LDA gives ScTaTiFe3 (space group #139) (remark: doubtful: it includes the strain energy of another functional's geometry) a mixing energy relative to ScTi2Fe3 and ScTa2Fe3 in the P4/mmm structure of -38.19 meV atom⁻¹.